HSE06 gives the (11-20) surface of Sc2SbTe (P63/mmc) (8.2 Å film) a calculated energy band gap of 0.00 eV. TASK predicts that lanthanum lutetium oxide (0001) (R-3) (film thickness 10.2 Å) (remark: doubtful) has a calculated energy band gap of 2.30 eV. In experiments on bulk LaLuO3 (perovskite, Pnma), the optical gap is 5.6 eV. HSE06 predicts that Cu2LuSi2 (100) (I4/mmm) (film thickness 7.7 Å) has a calculated energy band gap of 0.00 eV. Measurements on bulk Cu2LuSi2 (I4/mmm) find a band gap of 0 eV (a metal, no gap). r²SCAN gives ordered Hf2In0.5Ga0.5N (11-20) (P-6m2) (film thickness 6.4 Å) a calculated energy band gap of 0.00 eV. optB88-vdW gives AlCuPtTi (110) (F-43m) (film thickness 10.8 Å) a calculated energy band gap of 0.00 eV. HSEsol predicts that hafnium monosulfide (100) (I4_1md) (film thickness 11.8 Å) has a calculated energy band gap of 0.29 eV. LDA gives S2Sb (C2/m) a calculated energy band gap of 0.66 eV. HSE06 predicts that a (100)-cut slab of Ba3PtSr2 (film thickness ~9 Å, plane indexed on the ordered lattice, Ca replacing the outermost Ba atoms) has a calculated energy band gap of 0.00 eV. HSE06 predicts that Cs4NiO4 (C2/m) has a calculated energy band gap of 1.51 eV. HSE06 predicts that the (100) surface of NaLaTiO4 (P4/nmm) (9.4 Å film) has a calculated energy band gap of 4.18 eV. HSE06 gives Ba3Ga2Pd2 (010) (Immm) (film thickness 9.8 Å) a calculated energy band gap of 0.00 eV. HSE06 gives Al3Ge2La3Rh (P-62m) a calculated energy band gap of 0.00 eV. HSE06 predicts that O6Pb3Sn (R-3) has a calculated energy band gap of 1.73 eV. HSE06 predicts that Nb5Sn (Cmmm) has a calculated energy band gap of 0.00 eV. PBEsol+DMFT predicts that MnFeCo2As2 (Pmc21) has a calculated energy band gap of 0.00 eV. r²SCAN+rVV10 gives magnesium acetylide (100) (P4_2/mnm) (film thickness 7.8 Å) a calculated energy band gap of 2.66 eV. HSE06 predicts that CsCl-type cesium hydride (110) (Pm-3m) (film thickness 7.9 Å) (remark: doubtful: the cell, or its vacuum, may be too small for this result) has a calculated energy band gap of 2.76 eV. As measured, CsH (Fm-3m) has a band gap of 4.4 eV (at zero pressure). HSE06 gives AgDyPb (P6_3mc) a calculated energy band gap of 0.00 eV. BEEF-vdW predicts that Si4SOSe6 (Cm) has a calculated energy band gap of 2.25 eV. HISS predicts that Al3MgRu2 (110) (P4/mmm) (film thickness 8.7 Å) has a calculated energy band gap of 0.00 eV. HSE12s gives MgPd4Sn2Sr (11-20) (R-3m) (film thickness 9.0 Å) a calculated energy band gap of 0.00 eV. rVV10 gives Pt3PdSe8 (R-3m) a calculated energy band gap of 0.00 eV. BEEF-vdW predicts that CoCuSn6 (10-10) (R-3) (film thickness 3.5 Å) has a calculated energy band gap of 0.00 eV. BLYP gives AlCuNSr (P4/nmm) a calculated energy band gap of 0.00 eV. HSE06 gives Ir4Ni5 (110) (I4/mmm) (film thickness 5.5 Å) a calculated energy band gap of 0.00 eV. HSE06 gives Mg3Y3PtAgAl (P-6) a calculated energy band gap of 0.00 eV. HSEsol predicts that Ir4Mn (001) (I4/m) (film thickness 5.7 Å) (remark: not the ground state) has a calculated energy band gap of 0.00 eV. HSE06 predicts that Br4ClCs2HfI (I4mm) has a calculated energy band gap of 3.94 eV. r²SCAN predicts that FePd2Au (P4/mmm) (remark: doubtful: it relaxed to a cell whose proportions differ from the given one's by over 8%) has a calculated energy band gap of 0.00 eV. HSE06 gives Ga2Mg6Pt (10-10) (P-62m) (film thickness 13.4 Å) a calculated energy band gap of 0.00 eV. PBEsol gives Ba2I2MgS2 (100) (I4/mmm) (film thickness 9.9 Å) a calculated energy band gap of 2.56 eV. HISS predicts that F6InTiTl (010) (Cm) (film thickness 9.1 Å) has a calculated energy band gap of 3.99 eV.